Calculated properties

Crystal & Symmetry & Functional & Bulk modulus [GPa] \\
\hline
Mo5WSi2 & P-4m2 & DFT-r2SCAN & 270 \\
SnInZr & Cmcm, orthorhombic & MACE-MPA-0 (machine-learned potential) & 88 \\
AlLiKCsH₆ & F-43m, cubic & AM05 & 27 \\
Sb₂SnSe₅ & P1, triclinic & SevenNet-l3i5+D3(BJ) (machine-learned potential) & 13 \\